First-principles data

r2SCAN ΔSCF on r2SCAN+rVV10 geometries gives a surface N atom (bonded to 5 Ta, and to Zr of the adsorbate; 0.6 Å below the adsorbate-free surface's top heavy atom) beside intact adsorbed ZrCl4 on distorted cubic TaN(100) without adsorbates (adsorption density 0.65 nm⁻²) (remark: its lab check passed, but had no case like this; the thin slab distorts; the surface is metastable, as it has a lower form; the slab is probably too thin, so it may be 0.4 eV off) an EB(N 1s) (EF = 0, calibrated to one experimental line) of 398.07 eV, a N 1s core-level shift with respect to the substrate line of -0.35 eV, a N 1s core-level shift excluding final-state screening, relative to the same line of the substrate of -0.39 eV and a N 1s core-level shift from the substrate line (final-state part only) of 0.04 eV.
r2SCAN on r2SCAN+rVV10 geometries predicts that a Hf atom (in C4H13HfN2O; bonded to 2 N and O, and to 3 O of the surface) of the adsorbed product of the step O-Hf(NMe2)3* + H2O → O-Hf(NMe2)2(OH)* + HNMe2 (earlier: Hf(NMe2)4 binds at O-H and loses NMe2 as HNMe2) on monoclinic ZrO₂(001) hydroxylated to 7.5 bridged OH groups/nm² (adsorption density 0.93 nm⁻²) (remark: the product may have lower forms) has an atoms-in-molecules (AIM) charge on Hf in the ground state of 2.54 e, a q_Bader(Hf) with the core hole (hole charge included) of 2.61 e and an adsorbate's uptake of Bader electrons in response to core ionisation (overstates the charge transfer) of 0.31.
optB88-vdW//rev-vdW-DF2 gives Rh(cyclo[C(CHCH₃)CHCHCHCH])(cod)* dissociation on Rh(211) (yielding Rh(cod)* + cyclo[C(CHCH₃)CHCHCHCH]*) (cod: 1,5-cyclooctadiene) (remark: this method puts whole depositions too far uphill; a bond is so stretched that an adsorbate may be little more than its pieces; an adsorbate's ring lies on the surface, and has nearly left its metal) a reaction energy with each species adsorbed separately of -0.98 eV.
DFT-HSE06 predicts that the Au_Si-Se_Si associate in Si-I (N↑ − N↓ equivalent to 2 μB at q = +1 and 1 μB at q = 0) (remark: the spin is unsure; such values missed their lab check) has an energy released on relaxing charge state +1 from the equilibrium geometry of charge state 0 to its own of 0.17 eV, an electron–phonon coupling strength (Huang–Rhys factor) in charge state +1, from the geometry of charge state 0 of 11, an effective phonon energy at charge +1, +1/0 configuration coordinate of 15 meV, an energy released on relaxing charge state 0 from the equilibrium geometry of charge state +1 to its own of 0.15 eV, an electron–phonon coupling strength (Huang–Rhys factor) in charge state 0, from the geometry of charge state +1 of 11 and an effective phonon energy at charge 0, +1/0 configuration coordinate of 14 meV.
PBEsol (partly with r2SCAN force constants) + T-matrix and Boltzmann transport predicts that V on Si's site in β-Si3N4 (P63/m) (charge +1, no free-carrier scattering, 1e20 defects/cm³, averaged over directions) (remark: the same calculation in r2SCAN missed its lab check on dopants that give free carriers; this method makes the pure crystal's conductivity far too high) has a lattice thermal conductivity κL at 300 K in the mass-only approximation for defect scattering of 132 W/(m K).
ωB97M-V//ωB97X-D3(BJ) predicts that the gas-phase ligand-exchange reaction SiF₃CH₃ + Al(CH₃)₃ → SiF₂(CH₃)₂ + Al(CH₃)₂F (remark: not checked against measurements) has a ΔH‡(298 K) relative to separated reactants on the singlet surface of 44.4 kJ mol⁻¹.
optB86b-vdW predicts that a bilayer of ZrSSe (S-Zr-Se from the bottom) on ZrSe2 in AbC CaB stacking (sites lettered from the bottom, anions in capitals, strained to a common lattice) (remark: not checked against measurements) has a potential step (top vacuum minus bottom vacuum) of -60.2 mV.
r2SCAN molecular dynamics predicts that one impact of a neutral 5 eV H atom on p(2×2) buckled-dimer model of the bare Si₀.₅Ge₀.₅(100) surface (normal incidence, impact parameters 0.80 Å to top-layer Ge and 1.81 Å to Ge at depth 1.5 Å, slab at 0 K, depth measured from the topmost host atom, positive inward) (remark: one trajectory, not a mean) has an E_kin of the slab at 0.3 fs of 0.00 eV, an E_kin of the slab at 2.3 fs of 0.00 eV, an E_kin of the slab at 4.2 fs of 0.00 eV, an E_kin of the slab at 6 fs of 0.00 eV, an E_kin of the slab at 7.7 fs of 0.06 eV and an E_kin of the slab at 8.4 fs of 0.15 eV.